Computed values

monoclinic HfO2, gold incorporated on the hafnium sublattice, charge state -1 by DFT-r2SCAN (remark: such values missed their lab check, which had only other elements) → Hf 4f binding energy shift relative to defect-free bulk in the initial-state approximation (single atom 3.0 Å from the defect centre) 0.01 eV, Hf 4f binding energy shift relative to defect-free bulk in the initial-state approximation (single atom 3.2 Å from the defect centre) -0.05 eV, Hf 4f binding energy shift relative to defect-free bulk in the initial-state approximation (single atom 3.5 Å from the defect centre) -0.39 eV, initial-state Hf 4f core-level binding energy shift relative to pristine bulk for an atom 3.6 Å from the defect center (3rd highest value among 3 inequivalent site types at that distance) -0.32 eV, initial-state Hf 4f core-level shift (ΔBE) from pristine bulk for one atom in the shell 3.6 Å from the defect center, ranked 2nd of the shell's 3 site classes by decreasing value -0.26 eV, hafnium 4f initial-state core-level shift (CLS) in binding energy with respect to the pristine crystal, for the one atom with the highest value among 3 inequivalent types 3.6 Å from the center of the defect -0.16 eV